First-principles data

diamond-cubic Ge (Fd-3m), C on Ge's site next to interstitial H, at the measured lattice, charge -1
functional: r²SCAN
remark: such values missed their lab check; one k-point can split like atoms by about 0.3 eV
initial-state Ge 2p core-level binding energy shift relative to the pristine crystal for an atom 5.3 Å from the defect center: -0.24 eV

zinc-blende SiGe (F-43m), B on Ge's site, an ordered alloy, charge -1
functional: r²SCAN
remark: such values missed their lab check; one k-point can split like atoms by about 0.3 eV
Ge 2p core-electron binding energy shift ΔCEBE referenced to defect-free bulk (initial-state model, mean of 11 atoms at a distance of 3.8 Å from the defect centre): -0.26 eV

rutile germanium(IV) oxide, oxygen divacancy, charge state +2
functional: r²SCAN
remark: such values missed their lab check
Ge 2p core-electron binding energy shift ΔCEBE referenced to defect-free bulk (initial-state model, mean of 2 atoms at a distance of 1.4 Å from the defect centre): 0.95 eV
O 1s core-electron binding energy shift ΔCEBE referenced to defect-free bulk (initial-state model, mean of 4 atoms at a distance of 2.4 Å from the defect centre): 0.79 eV
Ge 2p core-electron binding energy shift ΔCEBE referenced to defect-free bulk (initial-state model, mean of 2 atoms at a distance of 3.3 Å from the defect centre): 0.86 eV
O 1s core-electron binding energy shift ΔCEBE referenced to defect-free bulk (initial-state model, mean of 8 atoms at a distance of 3.6 Å from the defect centre): 0.88 eV
O 1s core-electron binding energy shift ΔCEBE referenced to defect-free bulk (initial-state model, mean of 2 atoms at a distance of 5.1 Å from the defect centre): 0.95 eV